compound  system  functional  remark  stable charge across the gap of Al0.25Ga0.75N [e]
N dangling bond (backed by three Ga) with O in place of the N near the interface of Al2O3 on Al0.25Ga0.75N(0001)  depth 1.2 Å in the Al0.25Ga0.75N, N-polar (000-1) face against Al2O3, interface 2  DFT (r2SCAN)  one site in one model; shallow levels aren't counted  0.00
an N dangling bond (backed by two Al and one Ga) with O in place of the N near the interface of SiO2 on the polar faces of Al0.25Ga0.75N  1.0 Å into the Al0.25Ga0.75N from interface 2, the N face, (000-1), of Al0.25Ga0.75N against SiO2  hybrid DFT (HSE06)  one site in one model; shallow levels aren't counted  0.00